Calculated properties

Crystal; Symmetry; System; Theory; Remark; Result
orthorhombic ordered Hf0.5Ti1.5CrSi2; No. 38; -; GGA-PBEsol; -; volume per atom 14.3 Å^3/atom
orthorhombic palladium telluride (Pd3Te2); No. 63; (100)-oriented surface, 7.8 Å film; BEEF-vdW; doubtful; density of states N(E) averaged over approximately EF ± 0.2 eV 0.533 states/eV per atom
hexagonal nickel silicide (Ni2Si3); No. 194; Co atom occupying a Ni lattice site (CoNi), 1 in 12; HSE06 hybrid DFT; -; density of states N(E) averaged over approximately EF ± 0.4 eV 0.222 states/eV per atom
hexagonal titanium molybdenum aluminum carbide (TiMoAlC); No. 186; (11-20)-oriented surface, 7.5 Å film; HSE06 hybrid DFT; -; calculated band gap 0.00 eV
monoclinic strontium platinum phosphide (SrPt4P6); No. 15; Y atom occupying a Sr lattice site (YSr), 1 in 4; HSE06 hybrid DFT; -; substitution energy -0.04 eV
W2Al; -; (11-20) film, about 13 Å thick ({110} on the underlying cubic axes), with Pt for the outermost Al; SG4; -; density of states N(E) averaged over approximately EF ± 0.2 eV 0.736 states/eV per atom
La2Cu2O5; Cm; -; HISS; -; maximum local spin moment 0.799 μ_B
CsNa2Bi; P-3m1; -; HSE06 hybrid DFT; -; volume per atom 40.0 Å^3/atom